Computed values

A (01-11) slab of Co3Ir2Ga4Al2 (space group P-3m1) (treated as non-magnetic) was studied in PBEsol, where its surface energy equals 1.86 J/m². Sn2W8Se11S12 (space group P-3) was studied in r2SCAN+rVV10, where its net magnetic moment equals 0.00 μB per atom.